formula, system, theory, remark, result
SiO2 on the Si3N4 substrate, N atom (bonded to 1 H at 1.01 Å and 2 Si at 1.71 Å; 0.4 Å into the amorphous Si3N4 from the interface) in a stack, r²SCAN ΔSCF on HSE06 geometries, atoms' shifts narrowly missed their lab check; one small model of the interface, N 1s BE shift (reference: mean peak position inside the amorphous Si3N4 film) 0.90 eV
adsorbate-free Ru(0001) surface, "ordered monolayer of the carboxylic acid C7H6O2 (R-COOH → RCOO* + ½ H2, R = phenyl), 3.17 molecules per nm², 1 per cell", r²SCAN+rVV10 on rev-vdW-DF2 geometries, this kind of calculation missed its lab check; such changes were mostly too negative, ΔΦ -1.64 eV
"aqueous Si(SiH3)F2-H + HF2⁻ reaction (Si-H cleavage, Si cluster model)", "3 further explicit waters, etchant at 1 mol/L, associative path", LC-ωPBE-D3(BJ)/SMD//B3LYP-D4, this method missed its lab check, "ΔG(separated reactants → reactant complex) at 25 °C 18.2 kJ mol⁻¹; ΔG of TS1 for Si-F bond formation at 25 °C with respect to the separate reactants 19.2 kJ mol⁻¹; G_rel of the 1st intermediate (adduct, T = 25 °C, referenced to separated reactants) -0.7 kJ mol⁻¹; Gibbs free energy ΔG at 25 °C of the second transition state, in which the Si–F bond forms and hydrogen is transferred, referenced to infinitely separated reactants 31.4 kJ mol⁻¹; second-intermediate free energy referenced to the free reactants (adduct, 25 °C) 30.2 kJ mol⁻¹; Gibbs energy of the third transition state relative to the separated reactants (Si-H breaks and H transfer, 25 °C) 40.2 kJ/mol"
amorphous InGaZnO4 of low density (4.75 g/cm³), "O atom (bonded to 2 In, 1 Ga and 1 Zn; 2.92 Å from the defect) at interstitial H (charge +1; as a hydroxyl; nearest metals In at 2.5 Å, In at 2.5 Å, Zn at 2.6 Å, In at 2.7 Å and In at 2.7 Å)", r²SCAN, "not checked against measurements; a learned potential made the glass; without the cell's charged background, about 0.2 eV higher per unit of positive charge; with the core hole its sign may differ", initial-state O 1s core-level binding energy shift relative to the O average in the defect-free film 0.22 eV; initial-state ΔBE(O 1s) vs. the same atom without the defect 0.25 eV
Gd-doped wurtzite Al0.75Sc0.25N with Gd on 4.17% of cation sites, "stress-free, one quasi-random Al34Sc12Gd2N48 cell", r²SCAN+rVV10, -, c-axis longitudinal acoustic velocity with piezoelectric stiffening 8.85 km/s
amorphous HfO2 with 6.7 OH per nm², "reaction O-H* + HfCp2Cl2 → O-Hf(C5H5)2Cl* + HCl (HfCp2Cl2 = dichlorobis(cyclopentadienyl)hafnium) at a full inhibitor layer of bis(dimethylamino)dimethylsilane (bound by SiMe2(NMe2)2 + H* → SiC4H12N* + C2H7N; 1.7 per nm²), 1.19 nm² cell", rev-vdW-DF2//r²SCAN+rVV10, "not checked against measurements; from a constrained structure, not a true saddle; one patch of a glass that a learned potential made", "E_TS relative to the separated reactants 0.95 eV; surface reaction barrier starting from the adsorbed state 1.56 eV; change in transition-state energy on inhibition, inhibited minus uninhibited, most favourable site on each surface 1.29 eV"
reaction SiCH3* + H* → CH4* + Si* on Si-terminated hexagonal MoSi2(10-11), -, rev-vdW-DF2, this method missed its lab check, energy barrier measured from the isolated adsorbed reactants 2.11 eV
Mo(110) (clean surface), "reaction [C6H17N2Si]* + Mo(cht)(CO)3 → [C6H17N2Si]Mo(cht)(CO)2* + CO (Mo(cht)(CO)3 = tricarbonyl(cycloheptatriene)molybdenum) at a full inhibitor layer of bis(dimethylamino)dimethylsilane (bound by SiMe2(NMe2)2 → SiC6H17N2* + ½ H2; 2.0 per nm²), 1.54 nm² cell, gas at 10 Pa", transition-state theory on optB88-vdW//r²SCAN+rVV10, not checked against measurements; an unconfirmed saddle; with estimated vibrations, "log10 of the net rate per site in s⁻¹ at 150 °C, ignoring competing reactions -14.7; log10 of the net rate per site in s⁻¹ at 250 °C, ignoring competing reactions -12.6; log10 of the net rate per site in s⁻¹ at 350 °C, ignoring competing reactions -11.2"
C2/m-CuAl(010)/F (7.4 nm⁻²)/C2/m-CuAl(010) stack, "listed from the bottom up, close-packed rows parallel", r²SCAN, this method missed its lab check; an idealized interface; a lower structure may exist, work of separation W_sep at the weakest plane 1.33 J/m²
gas-phase dissociation HfCp(NH2)2 → HfCp(NH2) + NH2, -, PBE0-D3(BJ)//ωB97X-D3(BJ), not checked against measurements, bond dissociation energy D_0 4.39 eV
β-Ga2O3 (C2/m) with Ti on 4.17% of the Ga sites (1.6×10²¹ cm⁻³), "periodic array of neutral dopants, site beside 6 O, at the undoped r2SCAN lattice, site symmetry m, no spin-orbit coupling", TASK on r²SCAN geometries, not checked against measurements, "calculated mean in-gap impurity-band position ⟨E_IB⟩ − E_VBM (majority spin) 3.94 eV; calculated bottom of the majority-spin impurity band in the band gap, measured from the valence band maximum 3.91 eV; calculated upper edge of the majority-spin impurity band in the gap, measured from the valence band maximum 3.96 eV; degree of filling of the spin-majority impurity band in the forbidden gap 100 %; Ti character of the majority-spin in-gap impurity band 89 %; weight of the majority-spin in-gap impurity band on the neighbors of Ti 5 %"
gas-phase oxidative addition of HCl to RhCl(CO) to form RhHCl2(CO), -, CCSD(T)//ωB97X-D3(BJ), the same calculation in ωB97M-V missed its lab check on transition metals' reaction enthalpies, ΔH_r(T = 298 K) -100.6 kJ mol⁻¹